{"compound": "Ru₂Si", "space_group": "Pnma, #62", "method": "r2SCAN", "density of electronic states g(E) within roughly 0.4 eV on either side of the Fermi level [states/eV per atom]": 0.736}
{"compound": "TaAsCl", "space_group": "P-3m1", "method": "PBE", "density of electronic states g(E) within roughly 0.4 eV on either side of the Fermi level [states/eV per atom]": 0.444}
{"compound": "Hf5Ga3", "space_group": "P63/mcm", "method": "LDA", "density of electronic states g(E) within roughly 0.4 eV on either side of the Fermi level [states/eV per atom]": 0.732}
{"compound": "C₄Nb₃Ta₃Ti₂", "space_group": "P3m1, #156", "method": "LDA", "remark": "doubtful", "density of electronic states g(E) within roughly 0.4 eV on either side of the Fermi level [states/eV per atom]": 0.591}
{"compound": "As₂GaIn₆P₅", "space_group": "I4mm, #107", "system": "ε_biax = +0.8% in the (001) plane", "method": "WC", "remark": "doubtful: the average over energy may be far from the value at the Fermi level itself, and can even change the other way", "density of electronic states g(E) within roughly 0.4 eV on either side of the Fermi level [states/eV per atom]": 0.451}
{"compound": "C₆NbTa₂Ti₂V", "space_group": "Amm2, #38", "system": "ε = -4.5% along [001], all other strain components zero", "method": "optB88-vdW", "density of electronic states g(E) within roughly 0.4 eV on either side of the Fermi level [states/eV per atom]": 0.384}
{"compound": "δ-molybdenum mononitride", "space_group": "P6₃mc, #186", "system": "ε_biax = -0.75% in the (0001) plane", "method": "PBE", "density of electronic states g(E) within roughly 0.4 eV on either side of the Fermi level [states/eV per atom]": 0.411, "strain energy Es [meV atom⁻¹]": 2.449, "mean in-plane normal stress in the tension-positive convention [GPa]": -4.655}
{"compound": "ZrTa2C3", "space_group": "P-3m1", "system": "+1.2% biaxial strain in the (0001) plane", "method": "PBEsol", "density of electronic states g(E) within roughly 0.4 eV on either side of the Fermi level [states/eV per atom]": 0.280, "strain energy Es [meV atom⁻¹]": 5.653, "mean in-plane normal stress in the tension-positive convention [GPa]": 6.769}